Crystal  Symmetry  Case  Theory  Remark  Energy of formation [eV/atom]  lab value
HfTa2C3  P-3m1  -  PBEsol  -  -0.82  -
ordered Sn0.4Ge0.6Te  C2/m  -  LDA  doubtful: it includes the strain energy of another functional's geometry  -0.14  -
LuTaN2F2  P-4m2  -  PBE  -  -2.28  -
LuCu2Li  Fm-3m  -  vdW-DF-cx  -  -0.03  -
Li2ZrWO6  R3  -  LDA  doubtful: it includes the strain energy of another functional's geometry  -2.90  -
GaAlNP  P3m1  -  LDA  -  -0.49  -
Ti2PtCu  P4/mmm  -  LDA  doubtful: it includes the strain energy of another functional's geometry  -0.43  -
BiFeO3  P4mm  -  PBE  not the ground state  -1.19  -
CsCl-type TlI  Pm-3m  -  rSCAN  doubtful: it includes the strain energy of another functional's geometry  -0.83  TlI (rhomb, Cmcm): formation enthalpy -123.7 kJ/mol (298 K)
Cu2PBr  P-6m2  -  rev-vdW-DF2  -  0.09  -
ordered MgS0.6Te0.4  I-4m2  -  PBEsol+D3(BJ)  doubtful: it relaxed to a cell whose proportions differ from the given one's by over 8%  -1.18  -
ZrMoS4  P3m1  -  PBE  doubtful: it includes the strain energy of another functional's geometry  -1.02  -
Co3PdGe4  Pm  -  PET-OMat-S (machine-learned potential)  -  -0.26  -
BaTiN2  P-6m2  -  PBEsol  doubtful: it relaxed to a cell whose proportions differ from the given one's by over 8%  0.06  -
TaWS2Se2  P3m1  -  LDA  -  -0.89  -
cubic perovskite CaZrO3  -  optimized from a Cmmm geometry  MACE-MPA-0+D3(BJ) (machine-learned potential)  -  -3.29  CaZrO3 (Pnma): formation enthalpy -1765.2 kJ/mol, or -3.6591 eV/atom (298 K)
Ga2Al5P2As5  R3m  -  PBEsol  doubtful: it includes the strain energy of another functional's geometry  -0.43  -
TlCuZrN2  P-4m2  -  PBEsol  -  -0.35  -
RuCo2Ni3Si3  Amm2  -  SevenNet-l3i5 (machine-learned potential)  doubtful: it relaxed to a cell whose proportions differ from the given one's by over 8%  -0.52  -
Y2ScAlN4  R3m  R3m order with 30% unlike pairs  PBE  doubtful: it includes the strain energy of another functional's geometry  -1.73  -
SrAl2PbO6  I-42m  -  MACE-MPA-0+D3(BJ) (machine-learned potential)  -  -2.54  -
YScSi2O7  C2/m  ordered, space group C2, 67% unlike pairs  PBE  doubtful: it includes the strain energy of another functional's geometry  -3.18  -
LaSc4Al2N7  I4mm  -  PET-MAD-S 1.6 (machine-learned potential)  -  -1.67  -
ordered InP0.2As0.8  R3m  -  PBEsol  -  -0.19  -